DFT results

- bare Si(001) slab with the (2×1) reconstruction, band of the twist of SiH2 bonded to Cl and Si (one mode per cell) at the reacting site after the step SiH3Cl(g) → SiH2Cl* + H* (at the two atoms of one dimer (bare Si and bare Si)), simulation cell of 2.4 nm²: r2SCAN+rVV10 (remark: the product may have lower forms) harmonic frequency 681 1/cm, harmonic wavenumber with deuterium substituted for hydrogen 491 1/cm
- amorphous SiO2 with a surface OH density of 4.1 nm⁻², loss peak (mostly the O-H stretch of OH bonded to Si) in the infrared difference spectrum (after less before, reacting groups only, field normal to the surface, 20 cm-1 line width) of the step O-H* + SiMe3(OEt) → O-SiMe3* + EtOH, simulation cell of 1.5 nm²: r2SCAN+rVV10 (remark: such values missed their lab check in r2SCAN+rVV10; one small patch, and a learned potential made the glass; the product may have lower forms) harmonic frequency 3831 1/cm